First-principles data

Calculations on NbMoSe3Te (space group No. 156) with optB88-vdW yield a near-Fermi-level density of states (DOS, window half-width ≈ 0.2 eV) of 0.572 states/eV per atom.
Calculations on Hf2SnGeO8 (space group No. 71) with SevenNet-l3i5+D3(BJ) (machine-learned potential) yield a bulk modulus B_0 of 206 GPa.
With PBE+D3(BJ), we obtain for GeSi2N4 (space group Cc) (-0.8% uniaxial strain along [010]) a computed E_g (direct) of 3.436 eV.
With DFT-PBE, we obtain for rock-salt ScSb a calculated density of 5.442 g cm⁻³, an average nearest-neighbor distance of 2.941 angstrom, a cell length a of 5.882 angstrom and an average distance from the Sb site to its 6 nearest neighbors of 2.941 angstrom. Measurements on it find a = 5.86 Å (rock-salt).